compound	system	method	remark	distance from the attacked La to the leaving O [Å]	distance from the attacked La to the molecule's O [Å]	distance from the molecule's O to the transferred H [Å]	distance from the leaving O to the transferred H [Å]
a-La2Si2O7	reaction La-O + CH3OH → La-OCH3 + H-O of one molecule with one La-O bond, representative La–O bond of 2.51 Å, attacked La 7-coordinated by O, leaving O bonded to 1 Si and 2 La at 97° and 136° to the bond, product state	r2SCAN+rVV10	a learned potential made the glass; other bonds change too; the molecule falls apart with no barrier	4.32	2.39	1.41	1.05